Calculated properties

Crystal & Symmetry & Case & Method & Remark & Result \\
\hline
Ca2Bi2O5 & P-1 & interstitial Cu & r2SCAN, against HSE06's band edges & - & defect's donor level, below the conduction-band bottom 0.76 eV; defect's acceptor level, above the valence-band top 2.98 eV; defect's deepest level, from the nearer band edge 1.31 eV \\
Zr3N4 & Pnma & Sc on Zr's site & r2SCAN, against HSE06's band edges & - & defect's donor level, below the conduction-band bottom 1.89 eV; defect's deepest level, from the nearer band edge 0.10 eV; dopant acceptor level above the valence-band top 0.10 eV \\
Ag$_{2}$Al$_{2}$SeS$_{3}$ & C2 & Cr$_{\mathrm{Al}}$ & r2SCAN, against HSE06's band edges & - & defect's donor level, below the conduction-band bottom 2.01 eV; defect's acceptor level, above the valence-band top 1.93 eV; defect's deepest level, from the nearer band edge 0.98 eV \\
MoN$_{2}$ & P-6m2 & F$_{\mathrm{N}}$ & r2SCAN, against HSE06's band edges & - & defect's donor level, below the conduction-band bottom 0.93 eV; defect's deepest level, from the nearer band edge 0.33 eV \\
As$_{4}$S$_{5}$ & P2$_{1}$/m & Ag$_{\mathrm{i}}$ & r2SCAN+rVV10, against HSE06's band edges & - & defect's donor level, below the conduction-band bottom 0.53 eV; defect's acceptor level, above the valence-band top 1.99 eV; defect's deepest level, from the nearer band edge 0.53 eV \\
yttrium gallium garnet (Y$_{3}$Ga$_{5}$O$_{12}$) & - & Al$_{\mathrm{i}}$ & a hydrogen-like model (on r2SCAN's band mass) & a hydrogen-like estimate & defect's donor level, below the conduction-band bottom 0.03 eV \\
AlSiCN & P3m1 & Mn$_{\mathrm{i}}$ & r2SCAN, against HSE06's band edges & - & defect's donor level, below the conduction-band bottom 1.34 eV; defect's acceptor level, above the valence-band top 3.32 eV; defect's deepest level, from the nearer band edge 1.73 eV \\
Zn2Ti3O8 & P4332 & Sc on Ti's site & r2SCAN, against HSE06's band edges & - & defect's donor level, below the conduction-band bottom 3.71 eV; defect's acceptor level, above the valence-band top 0.88 eV; defect's deepest level, from the nearer band edge 0.88 eV; peak of the defect's emission 2.38 eV; defect's classical barrier to capture 1.22 eV \\
monoclinic HfO2 & P21/c & interstitial H & r2SCAN, against HSE06's band edges & - & defect's donor level, below the conduction-band bottom 1.80 eV; defect's deepest level, from the nearer band edge 1.80 eV; defect's acceptor level, above the valence-band top 3.89 eV; formation energy of interstitial H⁺ at the valence-band top, from H2 gas -1.74 eV \\
AgCuHgSnSe4 & I-4 & interstitial H & a hydrogen-like model (on r2SCAN's band mass) & a hydrogen-like estimate & defect's donor level, below the conduction-band bottom 0.00 eV; defect's deepest level, from the nearer band edge 0.00 eV \\
gamma-Sr$_{3}$WO$_{6}$ & - & Na$_{\mathrm{Sr}}$ & r2SCAN, against HSE06's band edges & - & defect's donor level, below the conduction-band bottom 3.08 eV; defect's deepest level, from the nearer band edge 1.47 eV; defect's acceptor level, above the valence-band top 1.47 eV \\
Sb8Se9S3 & P-1 & Ni on Sb's site & r2SCAN+rVV10, against HSE06's band edges & - & defect's donor level, below the conduction-band bottom 1.39 eV; defect's acceptor level, above the valence-band top 0.39 eV; defect's deepest level, from the nearer band edge 0.39 eV \\